Calculated properties

| Crystal | Symmetry | Case | Functional | Remark | Result |
|---|---|---|---|---|---|
| a-In-Zn-O (cation ratio In:Zn = 1:3) | - | O atom (bonded to 1 In and 3 Zn; 3.11 Å from the defect) at interstitial H (charge -1; as H on metal; nearest metals In at 1.8 Å, Zn at 2.5 Å, Zn at 2.6 Å, Zn at 2.7 Å and Zn at 3.2 Å) | LAK on r2SCAN geometries | such values missed their lab check; a learned potential made the glass; usually not the lowest form at this charge | oxygen-17 quadrupolar coupling C_Q -1.77 MHz |
| α-cristobalite SiO2(101) surface with 4.9 single silanol groups per nm² | - | band of the symmetric C-H stretch of CH2 bonded to two C (mixed with the C-H stretch of CH2 bonded to two C; one mode per cell) at the reacting site after the step O-H* + Ir(MeCp)(chd) → O-Ir(chd)* + MeCpH (chd = 1,3-cyclohexadiene), 1.6 nm² supercell | r2SCAN+rVV10 | not checked against measurements; the product may have lower forms | surface-normal component of the infrared intensity per cell 2.3 km/mol |
| α-Al2O3 | R-3c | C on O's site next to Hf on Al's site, charge +1 | DFT (r2SCAN) | such values missed their lab check | initial-state O 1s BE shift vs. pristine bulk (one atom, 2.1 Å from defect center) 0.17 eV; initial-state O 1s BE shift vs. pristine bulk (one atom, 2.2 Å from defect center) 0.53 eV; initial-state O 1s BE shift vs. pristine bulk (one atom, 2.3 Å from defect center) 0.59 eV; initial-state O 1s BE shift vs. pristine bulk (one atom, 2.4 Å from defect center) 0.75 eV; initial-state O 1s BE shift vs. pristine bulk (one atom, 2.5 Å from defect center) 1.81 eV; initial-state O 1s BE shift vs. pristine bulk (one atom, 2.9 Å from defect center) 0.22 eV |
| Ta2AlC | P63/mmc | Rh migration by the vacancy mechanism, on Al's site, paired with a vacancy of Al | DFT (r2SCAN) | - | Rh magnetic moment at the saddle point 0 μB; transition-state relaxation volume 0.9 Å^3; shortest Rh-Al interatomic distance at the saddle point 2.47 Å; shortest Rh-Ta interatomic distance at the saddle point 2.57 Å |
| FE-phase HfO2 (Pca21) with [Sr] = 6.25% of cation sites, compensating [V_O] = 3.12% of O sites and the dopants filling consecutive cation c-planes one by one | - | zero stress, Hf30Sr2O62 supercell, lowest-energy unconstrained polarization switching path found for 32 formula units | HSE06 on r2SCAN+rVV10 geometries | not checked against measurements | activation barrier for ferroelectric switching 51.7 meV per formula unit |
| Mg,Ta-codoped polar orthorhombic Hf0.5Zr0.5O2 (Pca2₁) with 3.12% Mg and 6.25% Ta on the cation sites | - | zero stress, single Zr15Hf14Ta2MgO64 SQS, lowest-energy unconstrained switching path found, 32 f.u. reversed | HSE06 on r2SCAN+rVV10 geometries | - | calculated bandgap (at the transition state) 5.37 eV |
| one F atom on free-standing graphene with a six-atom hole (one ring) whose 6 rim atoms are replaced by O | - | - | HSE06-D3(BJ) on r2SCAN+rVV10 geometries | barely checked against measurements | E_ads at the preferred site (vs. isolated atom, > 0 if bound) 2.20 eV; adsorption energy referenced to ½ F2, at the deepest site -1.44 eV; ΔE vs a pristine-sheet adatom (deepest site) -0.96 eV |
| nickel disilicide | Fm-3m | Pt_i diffusion | PBEsol on r2SCAN geometries | not checked against measurements | barrier to long-range 3D migration 2.26 eV; formation energy of the highest transition state for Pt migration, referenced to bulk Pt 3.04 eV |
| initially bare Co(0001), after adsorbing 9.5 H per nm² | - | reaction H(g) → H(surface), 0.63 nm² cell | RPBE//r2SCAN+rVV10 | r2SCAN+rVV10 missed its lab check | average reaction energy from zero to this coverage -2.69 eV |
| RuO2 | P42/mnm | rutile-type structure, in shear on (010) along [001], other stresses relaxed | DFT (r2SCAN) | run without spin, though a magnetic state lies lower at the highest stress; past the first instability in r2SCAN | minimum eigenvalue of the acoustic tensor at 26.2% shear strain 24.8 GPa |
| interstitial H near the amorphous Al2O3/β-Ga2O3(-201) interface | - | 0.2 Å into the β-Ga2O3 from interface 1, bonded to 1 O at charge +1, bonded to 3 Al at charge -1 | hybrid DFT (HSE06) | one site in one model; one charge is only metastable; includes a wider rearrangement of the stack; not converged with the cell's size; this method missed its lab check | Fermi-level position of the +1/0 charge-state crossover above the β-Ga2O3 VBM 5.83 eV; transition level below conduction band of β-Ga2O3 (+1/0) -1.63 eV; Fermi level above the amorphous Al2O3 VBM at which charge states +1 and 0 have equal formation energy 5.14 eV; E_C − E_t (+1/0, a-Al2O3) 0.29 eV; Fermi-level position of the +1/-1 charge-state crossover above the β-Ga2O3 VBM 4.30 eV; transition level below conduction band of β-Ga2O3 (+1/-1) -0.11 eV |
| SiC | F-43m | N on Si's site at the C core of the Lomer edge dislocation, Burgers vector 1/2⟨110⟩, line along ⟨110⟩, glide plane (001), core structure: 5/7 ring, one defect per 12.3 Å of line | dielectric-dependent r2SCAN hybrid on r2SCAN geometries | the same calculation in r2SCAN missed its lab check in Si; the crystal between the cell's cores is strongly sheared | binding energy to the dislocation in charge state +1 (positive = attractive) 2.62 eV |
| BAs | F-43m | under a constant hydrostatic pressure of 8 GPa, in tension along [111], other stresses relaxed, stress and strain counted from the hydrostatic state | DFT (r2SCAN) | - | interatomic distance of the most elongated B-As neighbor pair at 12.5% strain in tension 2.278 Å; interatomic distance of the most elongated B-As neighbor pair at 15% strain in tension 2.347 Å; interatomic distance of the most elongated B-As neighbor pair at 17.5% strain in tension 2.428 Å; interatomic distance of the most elongated B-As neighbor pair at 18.8% strain in tension 2.472 Å; interatomic distance of the most elongated B-As neighbor pair at 20% strain in tension 2.520 Å |
| monoclinic ZrO2 | P21/c | Ca on Zr's site next to interstitial H, in its lowest form at each charge | DFT (r2SCAN) | not checked against measurements | relaxation volume ΔV_rel of the -1 charge state, Fermi energy at the valence band edge 8.8 Å^3; ΔV_rel (q = -1, E_F = E_C) 8.7 Å^3; strain derivative of the defect formation energy, dE_f/dε, for biaxial tension in the (001) plane, q = -1, E_F at the VBM -162 meV/%; first derivative of the defect formation energy with respect to tensile strain, [100] uniaxial stress, q = -1, Fermi level pinned at the top of the valence band -105 meV/% |
| single Sb adatom on 1L-MoTe2 | - | - | DFT (PBEsol) | not checked against measurements | energy of adsorption from the free atom (negative for stable adsorption) -0.617 eV |
| the reaction SiH4* → SiH3* + H* on Rh(111) precovered with 1.3 hfac per nm² | - | 1.57 nm² cell, hfac: hexafluoroacetylacetonate | r2SCAN+rVV10//rev-vdW-DF2 | the same calculation in rev-vdW-DF2 missed its lab check on clean surfaces' barriers; no saddle, as the path falls straight to the products; the slab's lower magnetic state isn't used; further bonds break past the saddle | maximum energy along the proposed path relative to the separately adsorbed products 3.22 eV; E_a,app along the proposed path (gas-phase reactant as reference) -0.15 eV |
| Cu_3 on clean IrO2(110) | - | most stable cluster geometry obtained, surface reaction not included | RPBE | the same calculation in r2SCAN+rVV10 missed its lab check; the thin slab distorts | excess energy per atom relative to the bulk metal 0.41 eV; E_b/n relative to isolated gas-phase atoms (positive = bound) 2.63 eV |
| a-InGaZnO4 obtained at a quenching rate of 3 K ps⁻¹ | - | O atom (bonded to 1 In and 2 Ga; 2.75 Å from the defect) at interstitial H (charge -1; as a hydroxyl; nearest metals Ga at 2.3 Å, Zn at 2.4 Å, Zn at 2.5 Å, Zn at 2.6 Å and In at 2.6 Å) | DFT (r2SCAN) | such values missed their lab check; a learned potential made the glass; it may ionize in a larger cell; metals trap two of the electrons, and in HSE06 such forms are almost never as stable as charge +1 | oxygen-17 quadrupolar coupling C_Q 5.28 MHz; η_Q 0.59 |
| BiSbTe3 | P2/m | Ga_Bi, ordered phase of the alloy | r2SCAN+rVV10 with HSE06 band edges | an unsure finite-size correction; a lower state may be missing; a charge may not be stable; this method missed its lab check on levels | no-phonon line energy for hole trapping by the defect in charge state -1 0.37 eV; Franck–Condon shift for hole capture at charge -1 0.17 eV; classical barrier height E_b for nonradiative h⁺ capture at q = -1 0.06 eV |
| polar tetragonal (P4mm) PbZr0.5Ti0.5O3(001) slab between the (001) faces of two short-circuited nickel electrodes | - | film thickness 17 cation planes ending in (Zr,Ti)O2, alloy treated as ordered, fcc Ni matched to the film, single-domain model with abrupt interfaces | r2SCAN+rVV10 | the same calculation in HSE06 missed its lab check; carriers spilled into the film in r2SCAN+rVV10, so barriers and fields reflect a pinned band edge, not the interface | electron barrier Φ_e at the interface with negative bound polarization charge 1.48 eV; Φ_n (P pointing toward the interface) -0.21 eV; p-type Schottky barrier with polarisation pointing away from the interface 1.35 eV; Φ_p (P pointing toward the interface) 3.05 eV |
| hafnium zirconate | Pc | C_O–La_Hf center, ordered alloy, ground-state structure in each charge state | DD-r2SCAN | not checked against measurements | relaxation volume ΔV_rel of the -1 charge state, Fermi energy at the valence band edge 17.1 Å^3; ΔV_rel (q = -1, E_F = E_C) 15.0 Å^3; strain derivative of the defect formation energy, dE_f/dε, for biaxial tension in the (001) plane, q = -1, E_F at the VBM -218 meV/%; first derivative of the defect formation energy with respect to tensile strain, [100] uniaxial stress, q = -1, Fermi level pinned at the top of the valence band -91 meV/% |
| amorphous In-Ga-Zn oxide (In:Ga:Zn = 1:4:1) | - | O atom (bonded to 1 In and 2 Ga; 3.15 Å from the defect) at interstitial H (charge +1; as a hydroxyl; nearest metals Zn at 2.4 Å, Ga at 2.6 Å, In at 2.7 Å, Ga at 2.9 Å and Ga at 3.3 Å) | DFT (r2SCAN) | not checked against measurements; a learned potential made the glass; without the cell's charged background, about 0.2 eV higher per unit of positive charge; with the core hole its sign may differ | initial-state chemical shift of the O 1s binding energy from its mean in the defect-free film 0.26 eV; change in the atom's initial-state O 1s binding energy on introducing the defect 0.07 eV |
| ferroelectric LiNbO3 | R3c | interstitial Pd | hybrid DFT (HSE06) | a lower state may be missing; a charge may not be stable; the guest may have taken a host atom's site; this method missed its lab check on levels | zero-phonon transition energy for electron capture by the q = +3 defect 2.73 eV; structural relaxation energy after a defect of charge +3 captures an electron 1.39 eV; mean phonon energy ħω for electron capture at q = +3 69 meV; lower-bound estimate of the Huang–Rhys parameter S for electron trapping in charge state +3 20.2; classical CC-diagram barrier to nonradiative electron trapping by a defect of charge +3 0.32 eV; emission peak energy for radiative electron capture in charge state +3 1.34 eV |
| magnesium-doped GaAlAs2 (P-4m2) containing 3.4×10²⁰ cm⁻³ of substitutional Mg_Al (3.12% of that sublattice) | - | neutral dopants arranged periodically in an ordered alloy, fixed undoped r2SCAN cell, without spin-orbit interaction | TASK on r2SCAN geometries | the same calculation in HSE06 missed its lab check | calculated ΔE_g on doping (host-like band edges) -0.028 eV |
| (V_O + H) near the interface of Al0.25Ga0.75N(0001) with overlying Al2O3 | - | 0.8 Å deep in a-Al2O3 on Ga-face Al0.25Ga0.75N (0001), interface 1 | DFT (r2SCAN) | one site in one model; a nearby site is lower; a lower state of another sort isn't counted; a lower structure may be missing; the passivant doesn't stay bonded at the defect; not checked against measurements | H passivation (binding) energy vs. interstitial H at 4.8 Å depth in amorphous Al2O3, E_F − E_V = 0 in Al0.25Ga0.75N, positive if bound -1.25 eV |
| antipolar orthorhombic (Pbca) HfO2 with Y on 6.25% of the cation sites and Ta on 6.25% of the cation sites | - | clamped to the polar phase's (001) plane at +2% biaxial strain, in its own lowest orientation, one quasi-random Hf28Y2Ta2O64 cell | HSE06 on r2SCAN+rVV10 geometries | not checked against measurements | total energy relative to the ferroelectric orthorhombic (Pca2_1) film -12.0 meV per formula unit |
| initially bare Ge(100), with buckled dimers (p(2×2)), then modified (added O: 18.8 per nm²) | - | recoil ejection of GeO from the surface, kick along the outward normal to the group GeO as a whole with ligands that it shared with its neighbours, which has 3 Ge-O and 1 O-Ge bonds to the surface and whose Ge lies 1.11 Å below the highest atom, 1.28 nm² cell at 0 K | r2SCAN+rVV10 on r2SCAN geometries | the same calculation in r2SCAN missed its lab check on differences between elements' cohesive energies | energy cost of removing a neutral GeO group with both fragment and surface held rigid 11.45 eV |
| bixbyite diindium trioxide | Ia-3 | Ga_In–N_O center, charge +3, spin 1, on the In site with 6 O at a mean 2.19 Å, about C1 symmetry, nucleus: In with 6 O at 2.09 to 2.44 Å, 3.3 Å from the atom with the most spin | hybrid DFT (HSE06) | the ground state is unsure; the isotropic part lacks core polarization | smallest-magnitude principal component of the indium-115 hyperfine interaction 9.07 MHz; principal ¹¹⁵In hyperfine coupling constant of intermediate magnitude 9.55 MHz; principal ¹¹⁵In hyperfine coupling constant of largest magnitude 18.6 MHz |
| AsH3 on clean β-Si3N4(0001) | - | adsorbed without dissociation, 0.67/nm² | rev-vdW-DF2//r2SCAN+rVV10 | not checked against measurements; the surface is metastable, as it has a lower form; at best metastable, as a reacted form is lower in r2SCAN+rVV10 | E_ads (negative for stable adsorption) -1.39 eV |
| In2O3 (Ia-3) with Mn on 3.12% of the In sites (9.5×10²⁰ cm⁻³) | - | periodic array of neutral dopants, site beside 6 O, at the undoped r2SCAN lattice, site symmetry 2, no spin-orbit coupling | TASK on r2SCAN geometries | not checked against measurements; another form is close in energy, and other methods may prefer it | calculated mean energy of the lowest spin-majority Mn d level within the gap, measured from the valence-band maximum 0.96 eV; calculated bottom of the lowest majority-spin Mn d level in the gap (above the valence band edge) 0.94 eV; calculated top of the lowest majority-spin manganese d state in the gap, referenced to the valence band top 0.97 eV; filling of the lowest in-gap Mn d level (majority spin) 100 %; share on Mn of the lowest majority-spin Mn d level in the gap 46 % |
| aqueous conversion of [AsO(C2H3O2)2(OH)2]⁻ (trigonal bipyramidal, singlet, ligand bound by 2 carboxyl O) to [As(C2H3O2)2(OH)4]⁻ (octahedral, singlet, ligand bound by 2 carboxyl O) | - | balanced by liquid water; ligand, in any protonation state: acetate | ωB97M-V/SMD//B3LYP-D4 with 12 explicit outer waters and a learned potential's vibrations | not checked against measurements; unsure by about 10 kJ/mol | standard Gibbs free energy change at 25 °C 5.0 kJ mol⁻¹ |
| initially bare cubic TaN(100), then modified (added Cl: 5.2 per nm²) | - | recoil ejection of Cl from the surface, outermost Cl atom with 1 Cl-Ta bond to the surface, recoil along the outward surface normal, 0.77 nm² cell, 0 K | r2SCAN molecular dynamics | not checked against measurements; r2SCAN probably overstates the slab's magnetism | estimated outward translational energy of the desorbed Cl atom after a recoil of 4.47 eV 0.16 eV; estimated outward translational energy of the desorbed Cl atom after a recoil of 6.509 eV 2.15 eV |